Compound & Symmetry & Method & Formation energy [eV atom⁻¹] \\
\hline
La2Cu3O6 & Cmmm & r²SCAN+U+rVV10 & -2.05 \\
As3 Lu1 Zn3 & P$\bar{3}$m1 & r2SCAN & -0.59 \\
Cs2NiSb2 & Cmcm & r2SCAN & -0.47 \\
Fe3 Pt13 & Amm2 & r2SCAN & -0.15 \\
Al2W3N6 & P6322 & r2SCAN & -0.96 \\
Bi15 Nd1 O1 Sb1 Se10 & Pm & r²SCAN+rVV10 & -0.45 \\
Mg4CdTe5 & P21 & r²SCAN+rVV10 & -0.93 \\
Al2 Cu3 Ga3 H6 N2 Se9 & C2 & rev-vdW-DF2 & -0.51 \\
Ir4 Os4 Ta3 V1 Zn4 & P$\bar{4}$3m & r2SCAN & -0.43 \\
Ge1 Ir1 Sn2 & Cmce & r2SCAN & -0.12 \\
AcAl2 & P6/mmm & PBEsol & -0.37 \\
Ni8 Pd9 W7 & Pmmm & r2SCAN & -0.02 \\